Calculated properties

Task: estimate the r2SCAN meta-GGA result for lithium incorporated on the silver sublattice (Li_Ag) in Sn2AgLa5 (space group I4/mmm, #139) (1 in 4).
Answer: lattice constant a 7.272 Å, c-axis lattice parameter 9.304 Å, ⟨d⟩ from the doped site to its 12 NNs 3.549 Å and volumetric strain based on volume per atom 0.419 %

Task: estimate the r2SCAN meta-GGA result for InZn2La (space group Pmma, #51).
Answer: lattice constant a 5.382 Å, unit cell dimension b 4.276 Å and c-axis lattice parameter 7.751 Å

Task: estimate the r2SCAN meta-GGA result for VTa3Hf2C6 (space group C2/m, #12).
Answer: lattice constant a 10.51 Å, unit cell dimension b 3.165 Å and c-axis lattice parameter 8.977 Å

Q: What does r2SCAN+D3(BJ) give for TeP2O6F2 (space group P-3, #147)?
A: The lattice constant a is 5.134 Å and the c-axis lattice parameter is 6.761 Å.

Task: estimate the r2SCAN meta-GGA result for Al2GaP3 (space group P3m1, #156).
Answer: lattice constant a 3.865 Å and c-axis lattice parameter 9.463 Å

Task: estimate the r2SCAN meta-GGA result for copper incorporated on the palladium sublattice (Cu_Pd) in Ga6PdBa (space group P4/mmm, #123) (1 in 4).
Answer: lattice constant a 4.471 Å, c-axis lattice parameter 8.033 Å, ⟨d⟩ from the doped site to its 8 NNs 2.564 Å and volumetric strain based on volume per atom -0.598 %

Q: What does r2SCAN meta-GGA give for manganese incorporated on the titanium sublattice (Mn_Ti) in Zn2Ir4TiHf (space group P4/mmm, #123) (1 in 4)?
A: The lattice constant a is 4.354 Å, the c-axis lattice parameter is 6.193 Å, the ⟨d⟩ from the doped site to its 8 NNs is 2.634 Å and the volumetric strain based on volume per atom is -0.342 %.

Task: estimate the r2SCAN+rVV10 result for copper incorporated on the manganese sublattice (Cu_Mn) (next to 3 Br and 3 Cl) in Mn2Cl2BrI (space group Cm, #8) (1 in 8).
Answer: lattice constant a 6.709 Å, unit cell dimension b 3.769 Å, c-axis lattice parameter 12.43 Å, ⟨d⟩ from the doped site to its 6 NNs 2.598 Å and volumetric strain based on volume per atom -1.232 %

Task: estimate the r2SCAN meta-GGA result for iron incorporated on the chromium sublattice (Fe_Cr) in Rh3Cr (space group Pm-3m, #221) (1 in 8).
Answer: lattice constant a 3.780 Å, ⟨d⟩ from the doped site to its 12 NNs 2.681 Å and volumetric strain based on volume per atom -0.415 %

Task: estimate the r2SCAN meta-GGA result for cadmium incorporated on the antimony sublattice (Cd_Sb) (4-fold site) in Cu4Ba2AsSb3 (space group C222, #21) (1 in 9).
Answer: lattice constant a 6.537 Å, unit cell dimension b 6.542 Å, c-axis lattice parameter 10.63 Å, ⟨d⟩ from the doped site to its 4 NNs 2.687 Å and volumetric strain based on volume per atom -0.162 %

Task: estimate the r2SCAN meta-GGA result for carbon incorporated on the tin sublattice (C_Sn) (next to 1 Ge and 3 Si) in Si8Ge3Sn5 (space group P1, #1) (1 in 10).
Answer: lattice constant a 4.056 Å, unit cell dimension b 9.024 Å, c-axis lattice parameter 10.72 Å, ⟨d⟩ from the doped site to its 4 NNs 2.047 Å and volumetric strain based on volume per atom -5.321 %

Q: What does r2SCAN meta-GGA give for N substituting for C in Sn2Ge3C (space group P3m1) (1 in 4)?
A: The lattice constant a is 3.987 Å, the c-axis lattice parameter is 9.844 Å, the mean dopant–nearest-neighbour distance is 1.952 Å and the volumetric strain based on volume per atom is 0.510 %.

Q: What does r2SCAN meta-GGA give for NiCuTl2F6 (space group P4/mmm, #123) (remark: not the ground state)?
A: The lattice constant a is 4.093 Å and the c-axis lattice parameter is 8.167 Å.

Q: What does r2SCAN meta-GGA give for AlTe (space group Fm-3m, #225)?
A: The lattice constant a is 5.838 Å, the ρ_calc is 5.161 g cm⁻³, the mean NN distance is 2.919 Å and the average distance d_avg from Te to the 6 nearest atoms is 2.919 Å.

Task: estimate the r2SCAN meta-GGA result for Sc substituting for Ti in TiCoPtAl (space group R3m) (1 in 8).
Answer: lattice constant a 4.302 Å, c-axis lattice parameter 10.54 Å, ⟨d⟩ from the doped site to its 8 NNs 2.697 Å and volumetric strain based on volume per atom 0.976 %

Task: estimate the HSE06 hybrid DFT result for germanium incorporated on the phosphorus sublattice (Ge_P) in LiHAlPO5 (space group P-1, #2) (1 in 4).
Answer: lattice constant a 5.119 Å, unit cell dimension b 5.238 Å, c-axis lattice parameter 7.113 Å, ⟨d⟩ from the doped site to its 4 NNs 1.746 Å and volumetric strain based on volume per atom 3.172 %

Q: What does r2SCAN meta-GGA give for Al4CuCo3 (space group P4/mmm, #123)?
A: The lattice constant a is 2.822 Å and the c-axis lattice parameter is 11.70 Å.

Q: What does r2SCAN meta-GGA give for NiMo3 (space group Pm-3n, #223)?
A: The lattice constant a is 4.857 Å.

Q: What does r2SCAN meta-GGA give for phosphorus incorporated on the carbon sublattice (P_C) in HfSrB2C2 (space group P-3m1, #164) (1 in 8)?
A: The lattice constant a is 3.019 Å, the c-axis lattice parameter is 8.295 Å, the ⟨d⟩ from the doped site to its 3 NNs is 1.911 Å and the volumetric strain based on volume per atom is 4.867 %.

Q: What does r2SCAN meta-GGA give for ZnRhSb (space group F-43m, #216)?
A: The lattice constant a is 6.077 Å.

Q: What does r2SCAN meta-GGA give for α-MoB2 (space group P6/mmm)?
A: The lattice constant a is 3.016 Å and the c-axis lattice parameter is 3.327 Å.
In the lab, it shows a = 3.05, c = 3.11 Å (C32).

Q: What does r2SCAN meta-GGA give for tantalum incorporated on the zirconium sublattice (Ta_Zr) in Al5CuZr2 (space group Pbam, #55) (1 in 8)?
A: The lattice constant a is 5.698 Å, the unit cell dimension b is 11.35 Å, the c-axis lattice parameter is 4.044 Å, the ⟨d⟩ from the doped site to its 12 NNs is 2.819 Å and the volumetric strain based on volume per atom is -1.243 %.

Task: estimate the r2SCAN meta-GGA result for titanium incorporated on the tantalum sublattice (Ti_Ta) (site 3 of 3) in NbTa5N3 (space group R3, #146) (1 in 20).
Answer: lattice constant a 5.329 Å, c-axis lattice parameter 14.66 Å, ⟨d⟩ from the doped site to its 3 NNs 2.119 Å and volumetric strain based on volume per atom -0.318 %

Q: What does HSE06 hybrid DFT give for tungsten incorporated on the magnesium sublattice (W_Mg) in CaTi2O4-type Al2MgO4 (1 in 6)?
A: The lattice constant a is 2.795 Å, the unit cell dimension b is 9.194 Å, the c-axis lattice parameter is 9.408 Å, the ⟨d⟩ from the doped site to its 6 NNs is 2.192 Å and the volumetric strain based on volume per atom is 1.751 %.

Task: estimate the r2SCAN meta-GGA result for Mo substituting for Ti in Ti2Pt9In (space group P4/mmm) (1 in 4).
Answer: lattice constant a 3.948 Å, c-axis lattice parameter 11.92 Å, ⟨d⟩ from the doped site to its 12 NNs 2.767 Å and volumetric strain based on volume per atom 0.387 %

Q: What does r2SCAN meta-GGA give for Ir2Co (space group I4/mmm)?
A: The lattice constant a is 2.681 Å, the c-axis lattice parameter is 10.99 Å, the ρ_calc is 18.65 g cm⁻³, the mean NN distance is 2.606 Å and the shortest interatomic distance is 2.606 Å.

Q: What does r2SCAN meta-GGA give for antimony incorporated on the niobium sublattice (Sb_Nb) in NbBaO3 (space group P6_3/mmc, #194) (1 in 8)?
A: The lattice constant a is 5.969 Å, the c-axis lattice parameter is 9.947 Å, the ⟨d⟩ from the doped site to its 6 NNs is 2.450 Å and the volumetric strain based on volume per atom is 5.428 %.

Task: estimate the r2SCAN meta-GGA result for TaMo (space group P4mm).
Answer: lattice constant a 3.203 Å, c-axis lattice parameter 9.759 Å, ρ_calc 13.78 g cm⁻³, mean NN distance 2.755 Å and shortest interatomic distance 2.720 Å

Q: What does r2SCAN meta-GGA give for Re substituting for Al in chalcopyrite AgAlSe2 (space group I-42d) (1 in 8)?
A: The lattice constant a is 5.990 Å, the c-axis lattice parameter is 10.99 Å, the ⟨d⟩ from the doped site to its 4 NNs is 2.401 Å and the volumetric strain based on volume per atom is 0.114 %.

Task: estimate the DFT (PBEsol) result for a thin (101)-oriented layer of Sr6Sb3O2 (about 15 Å thick (on the ordered crystal's own axes)).
Answer: lattice constant a 4.942 Å, unit cell dimension b 26.77 Å, mean NN distance 2.686 Å and distance between the outermost atomic planes 13.72 Å

Task: estimate the DFT (PBEsol) result for famatinite Cu3SbS4 (space group I-42m, #121).
Answer: lattice constant a 5.342 Å and c-axis lattice parameter 10.65 Å
In the lab, it shows a = 5.38 Å (298 K).

Q: What does r2SCAN meta-GGA give for SnZn3Pt4Ca2 (space group P-4m2, #115)?
A: The lattice constant a is 4.234 Å and the c-axis lattice parameter is 10.77 Å.